Simulation summary

VASP (HSE06 single points, Freysoldt) gives threefold-coordinated O adjacent to Sn and La in polar HfO<sub>2</sub> at Δμ(O) = −2 eV an energy depth of the first captured electron of 0.842 eV, a first-electron optical trap depth of 2.11 eV and a binding energy E<sub>bind</sub> of -0.00182 eV.